Simulation summary

With a mean-field microkinetic model on RPBE//rev-vdW-DF2 (worse than guessing on published processes), we obtain for the CpMo(CO)2(allyl)/O₂ thermal ALD process for Mo on Mo(321) (doses: 10 Pa for 2 s then 100 Pa for 10 s, with 5 s purges) (remark: this model missed its lab check; every site acts as a step edge in the model; the precursor already loosens a ligand as it lands; the model has no sink for the precursor's carbon, so any that stays limits growth; saturation is unsure, as dense layers rebuild the surface; no growth of Mo, with solid Mo4O11 favoured; that may be false, as this functional puts deposition too far uphill; not yet steady) a net per-cycle Mo growth at 100 °C of 0.00 atoms/nm².

With a mean-field microkinetic model on optB88-vdW//rev-vdW-DF2 (worse than guessing on published processes), we obtain for Mo₃Si-on-Mo₃Si(110) thermal ALD (Si-terminated starting surface, MoF₅ pulse then Si₂H₆ pulse) (doses: 10 Pa for 2 s then 100 Pa for 10 s, with 5 s purges) (remark: this model missed its lab check; growth from the precursor alone may be false; some by-products' volatility is assumed; saturation is unsure, as dense layers rebuild the surface; self-limited growth, off the film's composition) a net per-cycle Mo growth at 100 °C of 1.7 atoms/nm² and a net per-cycle Si growth at 100 °C of 3.4 atoms/nm².

Calculations on thermal ALD of MoSi2 on Si-terminated tetragonal MoSi2(112) from MoH2Cp2, then SiH3Cl (doses: 10 Pa for 2 s then 100 Pa for 10 s, with 5 s purges) with a mean-field microkinetic model on optB88-vdW//rev-vdW-DF2 (worse than guessing on published processes) (remark: this model missed its lab check; growth from the precursor alone may be false; the model has no sink for the precursor's carbon, so any that stays limits growth; some by-products' volatility is assumed; saturation is unsure, as dense layers rebuild the surface; no growth of MoSi2, with solid SiC favoured; that may be false, as this functional puts deposition too far uphill) yield a net per-cycle Mo growth at 100 °C of 0.00 atoms/nm², a net per-cycle Si growth at 100 °C of 0.00 atoms/nm², a net per-cycle Mo growth at 300 °C of 0.00 atoms/nm², a net per-cycle Si growth at 300 °C of 0.00 atoms/nm², a net per-cycle Mo growth at 400 °C of 0.00 atoms/nm² and a net per-cycle Si growth at 400 °C of 0.00 atoms/nm².